DFT results

| Formula | Symmetry | Case | Method | Result |
|---|---|---|---|---|
| V3Sn | Pm-3n, No. 223 | (110) facet, outermost layer half a layer of Sn, subsurface 2 V | r2SCAN meta-GGA | surface relaxation Δz of the outer Sn atoms (relative to the slab center, outward positive) 0.04 Å |
| K2In2B2P4O16(OH)2 | P-1, No. 2 | (120) facet, outermost layer O, subsurface O and O | r2SCAN meta-GGA | surface relaxation Δz of the outer O atoms (relative to the slab center, outward positive) -0.29 Å |
| Mn3Pd5 | Cmmm, No. 65 | (221) facet, outermost layer Mn3Pd5, subsurface Mn3Pd5 | r2SCAN meta-GGA | surface relaxation Δz of the outer Pd atoms (relative to the slab center, outward positive) -0.04 Å; surface relaxation Δz of the outer Mn atoms (relative to the slab center, outward positive) -0.02 Å |
| Ba2TaN3 | C2/c | (010) surface, ending in 2 Ba over 2 N, 2 Ba and 2 N | r2SCAN meta-GGA | surface relaxation Δz of the outer Ba atoms (relative to the slab center, outward positive) -0.12 Å |
| fcc indium | - | (110) facet, outermost layer half a layer of In, subsurface In | r2SCAN meta-GGA | surface relaxation Δz of the outer In atoms (relative to the slab center, outward positive) -0.29 Å |
| alpha-Ga4GeO8 | C2/m, No. 12 | (20-1) facet, outermost layer O, subsurface Ga | r2SCAN meta-GGA | surface relaxation Δz of the outer O atoms (relative to the slab center, outward positive) 0.06 Å |
| strontium selenogallate | Cccm, No. 66 | (001) facet, outermost layer half a layer of Sr, subsurface Se | r²SCAN+rVV10 | surface relaxation Δz of the outer Sr atoms (relative to the slab center, outward positive) -0.61 Å |
| Ca2LaRh | Cmcm, No. 63 | (021) facet, outermost layer Ca, subsurface Ca and Rh | r2SCAN meta-GGA | surface relaxation Δz of the outer Ca atoms (relative to the slab center, outward positive) 0.02 Å |
| TaNbSi2As2 | P4mm, No. 99 | (100) facet, outermost layer half a layer of TaSiAs, subsurface NbSiAs | r2SCAN meta-GGA | surface relaxation Δz of the outer Ta atoms (relative to the slab center, outward positive) -0.27 Å; surface relaxation Δz of the outer Si atoms (relative to the slab center, outward positive) -0.04 Å; surface relaxation Δz of the outer As atoms (relative to the slab center, outward positive) -0.08 Å |
| YCuSi | P63/mmc, No. 194 | (10-10) facet, outermost layer half a layer of Y, subsurface CuSi | r2SCAN meta-GGA | surface relaxation Δz of the outer Y atoms (relative to the slab center, outward positive) -0.12 Å |
| L12 VRh3 | - | (111) facet, outermost layer VRh3, subsurface VRh3 | r2SCAN meta-GGA | surface relaxation Δz of the outer V atoms (relative to the slab center, outward positive) -0.19 Å; surface relaxation Δz of the outer Rh atoms (relative to the slab center, outward positive) -0.04 Å |
| Pt2Te3 | R-3m, No. 166 | (0001) facet, outermost layer Te, subsurface Pt, Te, Te and Pt | r²SCAN+rVV10 | surface relaxation Δz of the outer Te atoms (relative to the slab center, outward positive) 0.06 Å |